Computed values

formula; space group; case; method; remark; work function φ [eV]
LuOBr; -; substitutional Te impurity at the Br site in a sheet, 12.5% Te doping; optPBE-vdW; doubtful; 5.9
tantalum molybdenum silicide TaMoSi; Pnma; (100) surface plane, thickness t = 10.2 Å; DFT (LDA); -; 3.9
(100)-oriented intermetallic SrMg4Ga2 surface; Cmmm; thickness t = 9.0 Å; optB88-vdW; -; 3.5
(11-20)-oriented intermetallic WMoCr surface; P3m1; thickness t = 8.6 Å; TASK; -; 4.4
(111)-oriented intermetallic VRu3 surface; Pm-3m; thickness t = 8.7 Å; DFT-r2SCAN; -; 4.7
titanium molybdenum silicide TiMoSi; P-62m; (10-10) surface plane, thickness t = 17.8 Å; DFT-HSE06; -; 4.3
W2IrRh; P4/mmm; (110) surface, 3.9 Å film; r2SCAN+SOC; -; 4.6
Rb; -; thin film exposing the (001) face, slab thickness of about 11 Å; DFT-r2SCAN; -; 2.1
CmPd3; -; thin film exposing the (111) face, slab thickness of about 7 Å; DFT (LDA); not the ground state; 4.3
(110)-oriented full-Heusler TiMn2Ge surface; -; thickness t = 4.1 Å; DFT-r2SCAN; doubtful; 4.0
Zr6N5O; C2/m; (010) surface, 14.5 Å film; TM; -; 3.6
VCoNi2Si5; Imm2; (100) surface, 7.6 Å film; DFT (LDA); -; 4.9
(100)-oriented intermetallic Cu8Al3 surface; C2/m; thickness t = 11.9 Å; DFT-PBEsol; -; 4.5
iridium boride IrB; Pnma; (010) surface plane, thickness t = 7.7 Å; DFT (LDA); -; 5.3
(100)-oriented intermetallic Mg4CuZn surface; I422; thickness t = 9.8 Å; DFT-PBEsol; -; 3.6
Sc2NiIn; P4/mmm; (110) surface, 6.7 Å film; DFT-HSE06; -; 3.8
iridium nickel selenide IrNiSe4; C2/m; freestanding sheet, 1 ML; rev-vdW-DF2; -; 5.4
(11-20)-oriented V2NAs surface; P63/mmc; thickness t = 7.6 Å; DFT (LDA); -; 4.9
Y2SiSe; I41/amd; (001) surface, 8.6 Å film; DFT-HSE06; -; 3.7
TiPd2In; Fm-3m; (110) surface, 4.5 Å film; r2SCAN+rVV10+SOC; -; 4.4
SnGeSe2; -; substitutional Br impurity at the Se site (next to 2 Ge and 1 Sn) in a sheet, 1 of 16 replaced; DFT-HSE06; doubtful: it relaxed to a cell whose proportions differ from the given one's by over 8%; 4.2
(010)-oriented IrGeP surface; Pmn21; thickness t = 10.8 Å; DFT-PBEsol; doubtful; 4.5
MgLaIrSi2; I-4m2; (100) surface, 8.2 Å film; DFT-r2SCAN; -; 3.6
(10-10)-oriented intermetallic MnCuGa surface; P-62m; thickness t = 8.1 Å; r2SCAN+rVV10; -; 4.5